Calculated properties

| compound | system | theory | remark | result |
|---|---|---|---|---|
| elementary step HCOOH* → COOH* + H* on F-covered Ir(211) with 12.8 preadsorbed F atoms per nm² | 1.09 nm² cell | harmonic transition-state theory on r2SCAN+rVV10//rev-vdW-DF2 | the same calculation in rev-vdW-DF2 missed its lab check on clean surfaces' barriers; the layer rearranges into a higher form than its reference, and a lower one may exist | log10 k_f(200 °C) in s⁻¹ 1.8; log10 k_f(300 °C) in s⁻¹ 3.6; log10 k_f(400 °C) in s⁻¹ 4.9; lg(k_rev/s⁻¹) at 300 °C, site-normalised, unit coverages 3.8 |
| the reaction SiH4* → SiH3* + H* on Rh(211) precovered with 5.6 Cl per nm² | 1.07 nm² cell | harmonic transition-state theory on RPBE//rev-vdW-DF2 | an adsorbed state may be short-lived; only a state on top of the layer, and a chemisorbed one may have been missed; it may split as it lands; no saddle, as the path falls straight to the products; the reactant is unbound in this method, so this means little | log10 k_f(200 °C) in s⁻¹ 7.5; log10 k_f(300 °C) in s⁻¹ 8.1; log10 k_f(400 °C) in s⁻¹ 8.5 |
| bond cleavage in HCOOH* yielding CHOH* and O* on the (10-15) facet of Ru after preadsorption of 1.8 C5H4Et per nm² | 1.69 nm² cell | harmonic transition-state theory on rev-vdW-DF2 | this method missed its lab check on clean surfaces' barriers; an adsorbed state may be short-lived | log10 k_f(200 °C) in s⁻¹ 4.3; log10 k_f(300 °C) in s⁻¹ 5.8; log10 k_f(400 °C) in s⁻¹ 6.8 |
| decomposition of adsorbed Mo(acac)3 to adsorbed Mo(acac)2 and adsorbed acetylacetonate on the molybdenum (110) surface precovered with 24.0 boron atoms per square nanometer | 1.75 nm² cell, acac: acetylacetonate | harmonic transition-state theory on rev-vdW-DF2 | this method missed its lab check on clean surfaces' barriers; the search may have missed a lower arrangement of the layer; DFT didn't follow the whole path; may be too fast, as any rise to the separated fragments isn't counted | log10 k_f(200 °C) in s⁻¹ 7.3; log10 k_f(300 °C) in s⁻¹ 8.7; log10 k_f(400 °C) in s⁻¹ 9.8; log₁₀ of the surface reaction probability per collision from the gas phase at 300 °C 0.0 |